First-principles data

Task: estimate the r2SCAN meta-GGA result for MgAgSb in F-43m.
Answer: bulk modulus 54 GPa

Task: estimate the r2SCAN meta-GGA result for Hg2Sb2O7 in C2/c.
Answer: bulk modulus 168 GPa

Q: What does r2SCAN meta-GGA give for HgV2O6 in C2/m?
A: The bulk modulus is 24 GPa.

Task: estimate the r2SCAN+rVV10 result for V2WO8 in Pmmn.
Answer: bulk modulus 116 GPa

Task: estimate the r2SCAN meta-GGA result for Li3MgSi4 in P41.
Answer: bulk modulus 58 GPa

Q: What does r2SCAN+U give for ordered Sr0.5Ca0.5V2O4 in C2?
A: The bulk modulus is 176 GPa.

Task: estimate the r2SCAN meta-GGA result for Ca2HfTaO6 in P2_1/c.
Answer: bulk modulus 176 GPa

Task: estimate the r2SCAN meta-GGA result for TiW5Re2 in R-3m.
Answer: bulk modulus 310 GPa

Q: What does r2SCAN meta-GGA give for TiIr3O8 in Immm?
A: The bulk modulus is 281 GPa.

Q: What does r2SCAN meta-GGA give for ErCoSi in Pnma?
A: The bulk modulus is 108 GPa.

Q: What does r2SCAN+rVV10 give for GaAlH4S2BrCl5 in P1?
A: The bulk modulus is 10 GPa.

Task: estimate the DFT (PBEsol) result for IrGaGe in P4mm.
Answer: bulk modulus 146 GPa

Task: estimate the r2SCAN+rVV10 result for ZnB4N4 in P-6m2.
Answer: bulk modulus 124 GPa

Task: estimate the r2SCAN+rVV10 result for MgTiCl6 in P-31m.
Answer: bulk modulus 15 GPa

Q: What does r2SCAN meta-GGA give for CaP2N4 in P2_1?
A: The bulk modulus is 146 GPa.

Task: estimate the r2SCAN meta-GGA result for Au3In2Ga in Cmcm.
Answer: bulk modulus 89 GPa